formula & case & theory & remark & result \\
\hline
amorphous In-Ga-Zn oxide (In:Ga:Zn = 4:2:3) & Ga atom (bonded to 4 O at 1.81 to 1.87 Å), defect-free, quenched sample 6 & r2SCAN with semicore states & such values missed their lab check; a learned potential made the glass & ⁷¹Ga quadrupole coupling constant (C_Q) 13.5 MHz \\
amorphous oxide with a metal composition of In:Ga:Zn = 2:1:1 & Ga atom (bonded to 5 O; 3.81 Å from the defect) at interstitial H (charge +1; as a hydroxyl; nearest metals In at 2.6 Å, In at 2.7 Å, In at 2.7 Å, Zn at 2.8 Å and Ga at 3.2 Å) & LAK on r2SCAN geometries & such values missed their lab check; a learned potential made the glass & ⁷¹Ga quadrupole coupling constant (C_Q) 6.7 MHz \\
amorphous-phase Ga$_{2}$O$_{3}$ & Ga atom (bonded to 5 O; 2.12 Å from the defect) at an O vacancy (charge +2; the missing O was bonded to 3 Ga; nearest metals Ga at 2.0 Å, Ga at 2.1 Å, Ga at 2.7 Å, Ga at 3.0 Å and Ga at 3.0 Å) & HSE06 on r2SCAN geometries & such values missed their lab check; a learned potential made the glass & ⁷¹Ga quadrupole coupling constant (C_Q) 27.3 MHz \\
a-InGaZnO$_{4}$ obtained at a quenching rate of 3 K ps⁻¹ & Ga atom (bonded to 4 O; 3.32 Å from the defect) at interstitial H (charge +1; as a hydroxyl; nearest metals Zn at 2.3 Å, In at 2.7 Å, In at 2.7 Å, In at 2.8 Å and Zn at 3.0 Å) & HSE06 on r2SCAN geometries & such values missed their lab check; a learned potential made the glass & ⁷¹Ga quadrupole coupling constant (C_Q) 22.2 MHz \\
amorphous Ga-Zn oxide (Ga:Zn = 5:1) & Ga atom (bonded to 4 O at 1.79 to 1.86 Å), defect-free, quenched sample 2 & HSE06 on r2SCAN geometries & such values missed their lab check; a learned potential made the glass & ⁷¹Ga quadrupole coupling constant (C_Q) -15.5 MHz \\
amorphous oxide with a metal composition of In:Ga:Zn = 1:2:1 & Ga atom (bonded to 5 O; 3.70 Å from the defect) at an O vacancy holding one H (charge -1; as H on metal; the missing O was bonded to 1 Ga and 3 Zn; nearest metals Zn at 1.7 Å, Zn at 1.8 Å, Zn at 2.3 Å, Ga at 2.8 Å and In at 3.5 Å) & HSE06 on r2SCAN geometries & such values missed their lab check; a learned potential made the glass; metals trap two of the electrons, and in HSE06 such forms are almost never as stable as charge +1; the sign means little, as η is near 1 & ⁷¹Ga quadrupole coupling constant (C_Q) -9.3 MHz \\
amorphous In-Ga-Zn oxide (In:Ga:Zn = 1:3:2) & Ga atom (bonded to 4 O; 3.69 Å from the defect) at interstitial H (charge -1; as H on metal; nearest metals Zn at 1.6 Å, In at 2.1 Å, Ga at 2.4 Å, Ga at 3.1 Å and Ga at 3.2 Å) & LAK on r2SCAN geometries & such values missed their lab check; a learned potential made the glass; usually not the lowest form at this charge; includes a lasting rearrangement of the glass & ⁷¹Ga quadrupole coupling constant (C_Q) -15.5 MHz \\
In-Ga-O in the amorphous phase (In:Ga at. ratio 3:1) & Ga atom (bonded to 4 O at 1.79 to 1.91 Å), defect-free, quenched sample 2 & r2SCAN with semicore states & such values missed their lab check; a learned potential made the glass & ⁷¹Ga quadrupole coupling constant (C_Q) 16.3 MHz \\
In-Ga-O in the amorphous phase (In:Ga at. ratio 1:2) & Ga atom (bonded to 4 O; to 5 O without the defect; 2.03 Å from the defect) at an O vacancy (charge +2; the missing O was bonded to 1 In and 2 Ga; nearest metals In at 1.9 Å, Ga at 2.0 Å, Ga at 2.1 Å, In at 3.3 Å and In at 3.4 Å) & HSE06 on r2SCAN geometries & such values missed their lab check; a learned potential made the glass; includes a lasting rearrangement of the glass; the sign means little, as η is near 1 & ⁷¹Ga quadrupole coupling constant (C_Q) -13.5 MHz \\
amorphous In-Ga-Zn oxide (In:Ga:Zn = 3:1:2) & Ga atom (bonded to 4 O; 2.92 Å from the defect) at interstitial H (charge -1; as a hydroxyl; nearest metals In at 2.7 Å, In at 2.8 Å, In at 2.8 Å, Ga at 2.9 Å and Zn at 3.3 Å) & HSE06 on r2SCAN geometries & such values missed their lab check; a learned potential made the glass; it may ionize in a larger cell; metals trap two of the electrons, and in HSE06 such forms are almost never as stable as charge +1 & ⁷¹Ga quadrupole coupling constant (C_Q) 9.8 MHz \\
amorphous oxide with a metal composition of In:Ga:Zn = 1:3:6 & Ga atom (bonded to 4 O at 1.82 to 1.88 Å), defect-free, quenched sample 2 & r2SCAN with semicore states & such values missed their lab check; a learned potential made the glass; the sign means little, as η is near 1 & ⁷¹Ga quadrupole coupling constant (C_Q) -13.0 MHz \\
Ga-Zn-O in the amorphous phase (Ga:Zn at. ratio 1:1) & Ga atom (with a share of the trapped electrons; neighbours O at 1.85, 1.87 and 1.93 Å; nearest metal Ga at 2.38 Å; 4.27 Å from the defect) at interstitial H (charge -1; as a hydroxyl; nearest metals Ga at 2.2 Å, Ga at 2.4 Å, Zn at 2.4 Å, Zn at 2.6 Å and Zn at 2.7 Å) & LAK on r2SCAN geometries & such values missed their lab check; a learned potential made the glass; metals trap two of the electrons, and in HSE06 such forms are almost never as stable as charge +1; includes a lasting rearrangement of the glass & ⁷¹Ga quadrupole coupling constant (C_Q) -27.1 MHz; electric field gradient asymmetry parameter 0.24 \\